Q: What does PBE+D3(BJ) give for HfSSe (R3m) (cell parameters taken from MoSSe)?
A: The density of states within about 0.2 eV of the Fermi level is 0.618 states/eV per atom and the mean Fermi velocity is 3.080 10⁵ m/s.